DFT results

At the PBEsol level, a neutral vacant F site (Va_{F}) in rorisite (CaFCl) (48-atom cell) shows a net spin moment of the cell of 1 μB and a largest spin moment on one atom of 0.045 μB.
At the r2SCAN level, Sb substituting for Te in a sheet of Mo2SSe2Te (25% Sb) shows a net spin moment of the cell of 1 μB and a largest spin moment on one atom of 0.255 μB.